crystal	space group	case	method	result
ε-Ti2N	P42/mnm	-1.5% uniaxial strain along [110]	PBEsol	density of states within about 0.2 eV of the Fermi level 0.481 states/eV per atom; energy relative to the unstrained cell 3.492 meV/atom; uniaxial stress, positive in tension -6.187 GPa
MoAuZn	#99	-	HISS+SOC	density of states within about 0.2 eV of the Fermi level 0.484 states/eV per atom
Ba2PtSi	#160	-	HSE06	density of states within about 0.2 eV of the Fermi level 0.480 states/eV per atom; mean Fermi velocity 3.678 10⁵ m/s
NbFe4	#139	-	TM	density of states within about 0.2 eV of the Fermi level 0.669 states/eV per atom; spin polarisation near the Fermi level 19.09 %; largest spin moment on one atom 2.498 μB
CaFeMnP2	#119	-	HSE06	density of states within about 0.2 eV of the Fermi level 0.404 states/eV per atom; shear modulus (Hill average) 87.04 GPa; Young's modulus (Hill average) 197.8 GPa; elastic constant C11 322.3 GPa; elastic constant C12 55.97 GPa; elastic constant C13 24.31 GPa
Ni2GaAl	Fm-3m	-	HSE06	density of states within about 0.2 eV of the Fermi level 0.295 states/eV per atom; mean Fermi velocity 10.29 10⁵ m/s
Y2Cu2Ga	#65	-	HSE06	density of states within about 0.2 eV of the Fermi level 0.461 states/eV per atom
Mg2ScCu	#216	-	rev-vdW-DF2	density of states within about 0.2 eV of the Fermi level 0.586 states/eV per atom; mean Fermi velocity 4.256 10⁵ m/s
NbZn2Ga	#123	uniaxial [100] strain of -1.5%	LDA	density of states within about 0.2 eV of the Fermi level 0.218 states/eV per atom; mean Fermi velocity 7.323 10⁵ m/s
BaNiCu2	#166	-	SCAN	density of states within about 0.2 eV of the Fermi level 0.540 states/eV per atom; mean Fermi velocity 4.873 10⁵ m/s
BaRh2Ge2	#139	in the BaAg2Ge2 lattice	HSE06	density of states within about 0.2 eV of the Fermi level 0.710 states/eV per atom
Mo4GeSn3	#187	-	PBEsol	density of states within about 0.2 eV of the Fermi level 0.727 states/eV per atom; shear modulus (Hill average) 77.99 GPa; Young's modulus (Hill average) 202.0 GPa; Poisson's ratio (Hill average) 0.295; longitudinal speed of sound in a polycrystal 5.295 km/s; transverse speed of sound in a polycrystal 2.856 km/s
LuZr3	#187	-	LDA (VWN)	density of states within about 0.2 eV of the Fermi level 1.100 states/eV per atom; mean Fermi velocity 2.396 10⁵ m/s
BaAg2Ge2	#139	-	HSE12s+SOC	density of states within about 0.2 eV of the Fermi level 0.331 states/eV per atom
α-Ti	-	-2.4% strain along [1-100], no Poisson relaxation	vdW-DF3-opt2	density of states within about 0.2 eV of the Fermi level 1.136 states/eV per atom; mean Fermi velocity 2.693 10⁵ m/s; energy relative to the unstrained cell 6.197 meV/atom; uniaxial stress, positive in tension -4.689 GPa
GePdNi2Si2	#99	-	SCAN	density of states within about 0.2 eV of the Fermi level 0.447 states/eV per atom